Nb2PtCo3 (R-3m), +2% uniaxial strain along [1-100] by DFT-PBEsol => volume 13.3 Å^3/atom
Pt₅Li (P4/mmm, No. 123) by DFT-r2SCAN => E_f -0.16 eV/atom
Zn2In3MnS8 (R-3m) by SevenNet-l3i5 (machine-learned potential) => E_f -0.60 eV/atom
Sr₂ScAuO₆ (Fm-3m, No. 225) by DFT-r2SCAN => E_f -2.33 eV/atom
Zr₃GeO₈ (I-42m, No. 121), +1.6% uniaxial strain along [001], other dimensions held by DFT-HSE06 => theoretical Eg 5.79 eV
HfZrN₂ (C2/m, No. 12), +1% biaxial strain in the (001) plane, other dimensions held by PET-OMAD-S (machine-learned potential) => E_strained − E_unstrained 4.180 meV per atom, average in-plane stress (σxx + σyy)/2 (tensile > 0) 5.594 GPa
Mg₂SnO₄ (C2/m, No. 12), -0.75% uniaxial strain along [100] by DFT-r2SCAN => theoretical smallest direct gap 3.591 eV
BaSrCrNbO6 (F-43m), spins ferromagnetic by WC => total magnetic moment per atom 0.30 μB/atom
NiVO₄ (C2/m, No. 12), -1.5% uniaxial strain along [010] by MACE-MPA-0 (machine-learned potential) => volume 11.7 Å^3/atom
Ta₅Se₄ (I4/m, No. 87) by PET-OMAD-S (machine-learned potential) (remark: without LO-TO splitting) => highest optical phonon frequency at Γ 237 1/cm
CuGeS₃ (P2₁/m, No. 11) by vdW-DF-C09 => N(E) within ~0.2 eV of EF 0.276 states/eV per atom
BiFeO₃ (P4mm, No. 99), +2.4% uniaxial strain along [110], other dimensions held by DFT-HSE06 => total magnetic moment per atom 0.00 μB/atom; vs measured: BiFeO3 (perovskite): saturation moment per atom = 0.01 μB (in a saturating field, 5 K, weak ferromagnetism of canted antiferromagnet, epitaxial film, SQUID magnetometry)
KHSeO₃ (P-1, No. 2) by SCAN (remark: doubtful: it includes the strain energy of another functional's geometry) => E_f -1.36 eV/atom; vs measured: KHSeO3 (phase not stated): formation enthalpy = -773.49 kJ/mol, or -1.3361 eV/atom (polycrystal, 298.15 K, solution calorimetry)
CaCd₂S₃ (C2/m, No. 12) by WC => theoretical smallest direct gap 1.700 eV
C₂H₈N₄O₃ (P2₁/c, No. 14), at 2 GPa by optB86b-vdW (remark: doubtful) => direction-averaged hole mass mh (harmonic mean) 3.171 m₀
Ga₅Al₂N₇ (Imm2, No. 44), Imm2 order with 29% unlike pairs by SOGGA => electron band mass 0.20 m₀